Ta2Si4O13 (space group P321)
functional: DFT-r2SCAN
remark: with a line 100% as strong at 902 cm⁻¹
strongest infrared line between 770 and 1250 cm⁻¹: 936 cm⁻¹